Crystal & Symmetry & Theory & Volume per atom [Å³/atom] \\
\hline
LiYSe₂ & R3̄m, No. 166 & DFT-r2SCAN & 23.2 \\